Crystal; Symmetry; Method; ε_∞ (polaron model input)
NaGeCl₃; R3c; perturbation theory for the dielectric response (r²SCAN); 3.49
Rb₂P₃; Fmmm; perturbation theory for the dielectric response (r²SCAN); 4.43
BiI₃; R3̄c; perturbation theory for the dielectric response (r²SCAN); 7.81
Zn₃SbBr₃; R3m; perturbation theory for the dielectric response (r²SCAN); 5.69
YBiO₂Br₂; Pmma; perturbation theory for the dielectric response (r²SCAN); 4.87
Zn2P2S6; C2/m; perturbation theory for the dielectric response (r²SCAN); 6.05
ZnGa2Se4; P-42m; perturbation theory for the dielectric response (r²SCAN); 6.90
LiCaP; Pnma; perturbation theory for the dielectric response (r²SCAN); 7.30